Within TASK, oxygen vacancy near the a-HfO2/a-InGaZn4O7 interface (4.0 Å into the amorphous InGaZn4O7 from interface 1, at a site bonded to 1 In + 3 Zn) (remark: one site in one model; a metastable level in HSE06; the glass itself may hold the carrier; a nearby site is lower; a lower state of another sort isn't counted; not converged with the cell's size; a lower structure may be missing; the same calculation in HSE06 missed its lab check) is found to have a thermodynamic charge-state transition energy (+2/+1) measured from the valence band top of amorphous InGaZn4O7 of 2.00 eV.

O vacancy with 2 added F atoms near the amorphous Al2O3/amorphous InGaZn4O7 interface (0.2 Å into the amorphous Al2O3 from interface 1) was studied in HISS (remark: one site in one model; the same calculation in HSE06 missed its lab check), where its thermodynamic charge-state transition energy (+2/0) measured from the valence band top of amorphous InGaZn4O7 equals 1.10 eV.